formula, space group, system, method, remark, result
N(CH3)3 adlayer on the Co(0001) surface, -, in-plane cell area 0.85 nm², optB88-vdW//rev-vdW-DF2, not checked against measurements, mean adsorption energy per adsorbate at 1.2 per nm² (negative values mean binding) -1.09 eV; mean adsorption energy per adsorbate at 2.4 per nm² (negative values mean binding) -0.90 eV
polar orthorhombic (Pca21) Hf0.5Zr0.5O2 with Ge on 6.25% of the cation sites, -, "clamped to the polar phase's (111) plane at -2% biaxial strain, in its own lowest orientation, one quasi-random Hf15Zr15Ge2O64 cell", r2SCAN+rVV10, not checked against measurements, relative energy with respect to the ferroelectric Pca2_1 film 0.0 meV per formula unit
YRe4Si2, P4_2/mnm, r²SCAN geometry, PBEsol, -, ballistic conductance per unit area across the (001) plane 0.615 ×10¹⁵ S/m²; ballistic conductance per unit area across the (100) plane 0.398 ×10¹⁵ S/m²; ballistic conductance per unit area across the (110) plane 0.381 ×10¹⁵ S/m²; ballistic conductance per unit area across the (101) plane 0.592 ×10¹⁵ S/m²; ballistic conductance per unit area across the (111) plane 0.566 ×10¹⁵ S/m²
amorphous In-Ga-Zn oxide (In:Ga:Zn = 5:1:3), -, "O atom (neighbours Ga at 1.82 Å (which has 4 O), Ga at 1.83 Å (4 O), Zn at 2.05 Å (5 O)), defect-free, quenched sample 2, 1 eV broadening, energy scale calibrated to ZnO's measured peak", r2SCAN with half a core hole, not checked against measurements; a learned potential made the glass, O K-edge peak absorption cross section (single peak) 1.60 Mb
parallel WS2 bilayer at 50% of the in-plane displacement from AbA BcB to AbA CaC, -, "strain: +1% biaxial, stacking order: bottom → top, anions: uppercase", r2SCAN+rVV10, not checked against measurements, total energy referenced to the AbA BcB-stacked structure 14.36 meV per unit cell; interlayer spacing d (between the facing atomic planes) 3.230 Å
diamond-cubic Ge, Fd-3m, "Zr on Ge's site, at the measured lattice, charge 0, atom: Ge with 3 Ge at 2.41 to 2.53 Å and 1 Zr at 2.57 Å, 2.6 Å from the defect", HSE06 ΔSCF on r2SCAN geometries, such values missed their lab check; one k-point can split like atoms by about 0.3 eV, ΔEB(Ge 2p) relative to the perfect crystal -0.50 eV
the gas-phase dissociative ionization e⁻ + CF3CH=CHCF3 → CF3CHCH⁺ + CF3 + 2 e⁻, -, "parent molecule: (E)-1,1,1,4,4,4-hexafluoro-2-butene", CCSD(T)//ωB97X-D3(BJ), -, thermochemical threshold at 0 K 13.98 eV
"uncovered Ru(0001) compared with a SiOCH surrogate, methylated amorphous SiO2 carrying 2.8 Si-bound CH3 and 1.4 OH per nm²", -, "initial uptake of bis(cyclopentadienyl)ruthenium after the inhibitor 3-hexyne (100 Pa; a layer with a one-molecule gap in each cell wherever it stays), precursor partial pressure 10 Pa", transition-state theory on rev-vdW-DF2//r2SCAN+rVV10 (no better than guessing on published processes), "this method missed its lab check on sticking probabilities; first steps on ideal surfaces, not a film's selectivity; one patch of a glass that a learned potential made; the slab may have a lower form; this approach missed its lab check on selectivity; uptake on Ru(0001) is rough; uptake on SiOCH may be too low", log10[uptake rate on Ru(0001) / uptake rate on SiOCH] at 150 °C 9.2; log10[uptake rate on Ru(0001) / uptake rate on SiOCH] at 250 °C 6.5; log10[uptake rate on Ru(0001) / uptake rate on SiOCH] at 350 °C 4.9
gaseous SiCl3(OiPr), -, name: trichloro(isopropoxy)silane, ωB97X-D3(BJ), -, ZPVE 2.875 eV
wurtzite AlN co-doped with Ca (16.7% of cation sites) and Si (16.7% of cation sites), -, "(0001) epitaxial film, -3% biaxial strain, alloy modeled by one Al32Ca8Si8N48 SQS", r2SCAN+rVV10, -, average Bader charge of Al 2.49 e; average Bader charge of Ca 1.41 e; average Bader charge of Si 3.15 e; average Bader charge of N -2.42 e
RuF3 adsorbed on Al-terminated RuAl(100) precovered with 7.4 C per nm², -, 1.07 nm² cell, rev-vdW-DF2, the surface itself rearranges; the layer rearranges into a lower form than its reference; the layer has a lower arrangement that the search missed; the search may have missed a lower arrangement of the layer, "d(Ru_ads–Al_surf), shortest 2.43 Å; d(F_ads–Al_surf), shortest 1.74 Å; longest Ru–F bond in the adsorbed species 2.36 Å"
non-crystalline Ga-Zn oxide of metal composition Ga:Zn = 1:1, -, "O atom (bonded to 2 Ga and 2 Zn; 2.43 Å from the defect) at interstitial H (charge -1; as a hydroxyl; nearest metals Ga at 2.4 Å, Zn at 2.4 Å, Zn at 2.7 Å, Zn at 3.1 Å and Zn at 3.2 Å)", LAK on r2SCAN geometries, "such values missed their lab check; a learned potential made the glass; metals trap two of the electrons, and in HSE06 such forms are almost never as stable as charge +1; includes a lasting rearrangement of the glass", ¹⁷O C_Q 1.68 MHz